DFT results

Formula & System & Functional & Remark & Result \\
\hline
bcc Nb(110) on monoclinic LaTaO4(100) & - & r²SCAN+rVV10 & - & shortest distance across 2.11 Å; interface dipole 2.44 eV \\
cubic Si(110)/rhombohedral CsICl2(01-12) stack & - & r²SCAN+rVV10 with HSE06 band edges & - & valence offset (film less substrate) -0.03 eV; conduction offset (film less substrate) -2.12 eV \\
orthorhombic CrSBr(001) on cubic Ge(110) & - & r²SCAN+rVV10 & - & work of separation 0.25 J/m²; shortest distance across 3.49 Å; interface dipole 0.95 eV \\
crystalline TaTi/a-HfSiO4 stack, with 2 O/nm² at the interface & - & DFT-r2SCAN & a learned potential made the glass; this method failed its lab check & effective work function 4.071 eV \\
interface of Hg0.5625Mg0.4375S0.5625Te0.4375 with Hg0.5Zn0.5S0.9375Se0.0625 grown on Hg0.25Cd0.75S(001) & - & HSE06 + SOC & - & electron barrier from the first layer into the second -0.104 eV; hole barrier from the first layer into the second 0.591 eV; calculated first layer's gap 0.801 eV; calculated second layer's gap 1.288 eV \\
interface of SrHfO3 with Ba0.5Pb0.5SnO3 grown on Ba0.5Pb0.5SnO3(001) & - & a dielectric-dependent hybrid + SOC & - & hole barrier from the first layer into the second -0.336 eV; calculated first layer's gap 6.434 eV; calculated second layer's gap 3.025 eV \\
zinc-blende BeTe(110) on tetragonal CdSnP2(110) & - & r²SCAN+rVV10 & - & work of separation 1.41 J/m²; shortest distance across 2.11 Å; interface dipole 0.00 eV \\
InMn on amorphous Al2O3 & - & DFT-r2SCAN & a learned potential made the glass; this method failed a lab check: effective work function on HfO₂ & effective work function 4.102 eV \\
La dopant on the interfacial Co site of the CoSi2(001)/Si0.5Ge0.5(001) contact & areal density 0.81 × 10¹⁴ cm⁻² & DFT-r2SCAN & another sort of site lies lower; an idealized interface; this method failed its lab check & shift of the electron barrier (doped less clean) -0.02 eV \\
interface between Hf2Si and Si(110), with Sb segregated at the interface & - & r²SCAN with HSE06 band edges & this method failed its lab check & electron barrier 0.27 eV; hole barrier 0.85 eV \\
interface between RuGa and 4H-SiC(0001) & - & r²SCAN with HSE06 band edges & this method failed its lab check & electron barrier 1.65 eV; hole barrier 1.48 eV \\
tetragonal HfO2(001) (distorted by relaxation) on bcc Mo(100) & - & r²SCAN+rVV10 & an idealized interface; this method failed its lab check & inverse interface capacitance with frozen ions -1.1 m²/F; added equivalent oxide thickness with frozen ions -0.4 Å \\